Simulation summary

Ge substituting for P (site 1 of 4) in Cu4SnP10 (R3m) (1 in 20) was studied in DFT-LDA (remark: doubtful: it includes the strain energy of another functional's geometry), where its substitution energy equals 1.11 eV.
Within GGA-PBE, the Ge(N) defect in Th3P4-type trihafnium tetranitride (1 out of 16) (remark: doubtful: it includes the strain energy of another functional's geometry) is found to have a substitution energy of 7.13 eV.
Within PET-OMat-S (machine-learned potential), Na substituting for Hf in C15 HfW2 (Fd-3m) (1 in 8) is found to have a substitution energy of 4.42 eV.
The Pb(Ge) defect in tetragonal MoGeSi (No. 107) (1 out of 9) was studied in GGA-PBE, where its substitution energy equals 2.44 eV.
Within GGA-PBE, the Zn(Co) defect in C15 TaCo2 (No. 227) (1 out of 16) is found to have a substitution energy of 0.38 eV.
K substituting for Rb (17-fold site) in Rb4Au7Sn2 (R-3m) (1 in 8) was studied in GGA-PBE, where its substitution energy equals 0.04 eV.
A zinc dopant on a boron site in PbB2GeO6 (No. 148) (substitution level 1/8) was studied in GGA-PBEsol, where its substitution energy equals 5.10 eV.
Within optB88-vdW, the O(N) defect in cubic Ge3N4 (trigermanium tetranitride) (No. 220) (1 out of 16) (remark: doubtful: it includes the strain energy of another functional's geometry) is found to have a substitution energy of -0.84 eV.
Within PET-OMat-S+D3(BJ) (machine-learned potential), the Sn(Sb) defect in rhombohedral B2AsSb (No. 160) (1 out of 7) is found to have a substitution energy of 0.51 eV.
Within MACE-MPA-0 (machine-learned potential), the O(N) defect (5-fold site) in tetragonal Ta4N5 (No. 87) (1 out of 20) is found to have a substitution energy of -1.60 eV.
Vanadium substituting for W (site 1 of 2) in orthorhombic TaW2ReSe8 (No. 25) (1 out of 4) was studied in PBE+D3(BJ), where its substitution energy equals -0.40 eV.
The Ag(Zn) defect in rhombohedral CdZnSSe (No. 160) (1 out of 7) was studied in PET-OMAD-S+D3(BJ) (machine-learned potential), where its substitution energy equals 1.54 eV.
Within DFT-LDA, S substituting for Sb (next to 4 Al) in GaAl4Sb5 (Cm) (1 in 15) (remark: doubtful: it includes the strain energy of another functional's geometry) is found to have a substitution energy of -0.39 eV.
Ta substituting for Zr in Zr2Rh4AlPb (R-3m) (1 in 8) was studied in PET-OMat-S (machine-learned potential), where its substitution energy equals 1.01 eV.
Within MACE-MPA-0 (machine-learned potential), the Sb(P) defect (next to 2 Al and 2 In) in orthorhombic InGaAlP3 (No. 44) (1 out of 15) is found to have a substitution energy of 0.91 eV.
The Hg(Al) defect in rhombohedral GaAlNAs (No. 160) (1 out of 7) was studied in GGA-PBEsol, where its substitution energy equals 0.96 eV.